How well do first-principles methods describe stannite Cu2MnSnS4?

Density
- calculated, PBE: 4.305 g/cm³
- calculated, PBEsol: 4.542 g/cm³
- calculated, r2SCAN+U: 4.31 g/cm³
- calculated, r2SCAN+rVV10: 4.44 g/cm³
- calculated, r²SCAN: 4.38 g/cm³
- measured: 4.38 g/cm³ (tetragonal)
- measured: 4.343 g/cm³ (tetragonal, X-ray density)